DFT (r2SCAN) predicts that PaFe3B [Pm-3m] has a size of the spin moment per protactinium atom with spin-orbit interaction included of 0.61 μB, a size of the spin moment per iron atom with spin-orbit interaction included of 1.07 μB and a total spin magnetic moment with spin-orbit coupling of 2.00 μB per formula unit.
DFT (r2SCAN) gives chalcopyrite MgSiN₂ [I4̄2d] a me* of 0.43 m₀.
r²SCAN + spin-orbit coupling gives rhombohedral NbHTeS [R3m] a valence-band spin-splitting energy of 190 meV and a SOC-induced conduction-band spin splitting of 28 meV.
DFT (r2SCAN) predicts that tetragonal Sr₂Pd₃Al₄Ge [P4̄m2] has a partial DOS of Sr 4d states at EF per eV and Sr atom of 0.58, a partial DOS of Pd 4d states at EF per eV and Pd atom of 0.20, a partial DOS of Al 3p states at EF per eV and Al atom of 0.59, a partial DOS of Ge 4s states at EF per eV and Ge atom of 0.074 and a partial DOS of Ge 4p states at EF per eV and Ge atom of 0.20.
r²SCAN shifted to the HSE06 gap predicts that ferroelectric LiTaO₃ has an ordinary index no at 589 nm (E ⊥ c) of 2.14 and a RI at 589 nm (along c) of 2.11. In the lab, LiTaO3 (R3c) shows a refractive index of 2.18 (single crystal, at 630 nm, in the basal plane) and a refractive index of 2.18 (at 630 nm, along c, 298 K).
r²SCAN+U predicts that triclinic ZnCoO(PO₄) [P1̄] has an energy offset ΔE to the next same-spin valence band of 0.05 eV.
DFT (r2SCAN) predicts that monoclinic NdRuSi₂ [P2₁/m] has a 46 component of the elastic stiffness tensor in Voigt notation of -3.8 GPa.
DFT (r2SCAN) gives hexagonal ErTc₂ [P6₃/mmc] (remark: metallic, and in good metals electrons carry most of the heat) a ratio of bulk modulus to shear modulus of 14.7, a longitudinal sound velocity vL of 4.22 km/s, a shear-wave speed cs of 1.05 km/s, an average acoustic velocity of 1.20 km/s, a Debye temperature θD of 137 K and a minimum lattice thermal conductivity of 0.51 W m-1 K-1.